Simulation summary

α-cristobalite SiO2(101) with 4.9 single silanols per nm², reaction Sn-O-H* + SiCl4 → Sn-O-SiCl3* + HCl (next cycle's ligand exchange; following O-H* + SnCl4 → O-SnCl3* + HCl and then O-SnCl3* + H2O → O-SnCl2(OH)* + HCl and then O-SnCl2(OH)* + H2O → O-SnCl(OH)2* + HCl and then O-SnCl(OH)2* + H2O → O-Sn(OH)3* + HCl; the grafted Sn is bonded to one O and one OH of the surface), 1.63 nm² cell
functional: RPBE//r²SCAN+rVV10
remark: r2SCAN+rVV10 missed its lab check on barriers; a higher saddle may lie on the way; the starting surface has a lower form
activation energy from the adsorbed state: 0.66 eV
energy of the transition state with respect to the infinitely separated reactants: 0.94 eV
reverse barrier from the adsorbed products: 1.02 eV
overall kinetic barrier (largest E_later − E_earlier over all pairs of states, counting desorption): 0.94 eV